Simulation summary

α-gallium oxide by HSE06@PBE → calculated band gap 4.38 eV [experimental value: band gap = 5.1 eV (α, corundum)]
Ir1 Re3 (Pm-3m, #221), -2% biaxial strain in the (001) plane by PET-OMat-S (machine-learned potential) → volume 14.6 Å³/atom
Ga4 S1 Se1 Te2 (R3m, #160) by PET-OMAD-S+D3(BJ) (machine-learned potential) (remark: without LO-TO splitting) → highest zone-center phonon 303 cm-1
Co7 Mn1 (Fm-3m, #225) by WC → magnetic moment 1.36 μB/atom
Co1 Ni8 (I4/mmm, #139) by HISS → calculated band gap 0.00 eV
Al4 Cu1 Mn1 Ni2 (P4/mmm, #123) by PBEsol → volume 12.3 Å³/atom
zinc selenide (P42/mnm, #136), -1.5% biaxial strain in the (100) plane by PBEsol → electron effective mass 0.11 m_e [experimental value: unstrained ZnSe (F-43m): electron mass = 0.16 m_e (zone-centre band edge, estimated for 0 K)]
Cl6 Cs2 In1 Tl1 (P4/mmm, #123) by PBEsol → volume 32.3 Å³/atom
Ba3 Ni1 O4 (R-3c, #167), -1% uniaxial strain along [0001] by PET-OMat-S (machine-learned potential) → volume 19.1 Å³/atom
Pb2Mg2SSe3 (P4mm), -1.5% biaxial strain in the (110) plane by GLLB-SC → electron effective mass 0.34 m_e
Au3 Sc2 Y1 (P4/mmm, #123) by PET-OMAD-S (machine-learned potential) → bulk modulus 101 GPa
Ag1 Cu3 Mo2 Nb2 (P4mm, #99), +0.8% biaxial strain in the (001) plane by r²SCAN → lattice constant a 3.296 Å, lattice constant c 11.33 Å, density 9.122 g/cm³, mean distance to the nearest neighbour 2.653 Å, shortest distance from Mo to its first shell of neighbours 2.612 Å, longest distance from Mo to its first shell of neighbours 3.296 Å
orthorhombic tridymite (silica) (C2221, #20), -2% uniaxial strain along [100] by r²SCAN → electron effective mass 0.55 m_e [experimental value: SiO2 (amorphous): electron mass = 0.5 m_e (film, tunnelling effective mass, thermally grown thin oxide, Fowler-Nordheim tunnelling)]
Ni3 Pt1 S6 (R-3, #148), R-3 order with 12% unlike pairs by HSE06 → density of states within about 0.4 eV of the Fermi level 0.438 states/eV per atom
Cu1 Sc1 Se2 (P3m1, #156) by r²SCAN → bulk modulus 75 GPa
strontium pyroniobate (C2/m, #12) by PBEsol → shear modulus (Hill average) 23.36 GPa, Young's modulus (Hill average) 64.13 GPa, Poisson's ratio (Hill average) 0.373, longitudinal speed of sound in a polycrystal 5.331 km/s, transverse speed of sound in a polycrystal 2.400 km/s